First-principles data

According to PET-OMat-S (machine-learned potential), Ba2FeH6 (Fm-3m) has a softest optical mode frequency at q = 0 (negative if unstable) of 99.16 1/cm.
According to WC, Li₂MgGeTe₄ (I-4, tetragonal) has a softest optical mode frequency at q = 0 (negative if unstable) of 29.80 1/cm.
According to DFT-LDA, Fe₇Al (I4/mmm, tetragonal) has a softest optical mode frequency at q = 0 (negative if unstable) of 190.4 1/cm.
According to DFT (PBEsol), Ag₃Mn₃VTe₈ (R-3m, rhombohedral) has a softest optical mode frequency at q = 0 (negative if unstable) of 22.21 1/cm.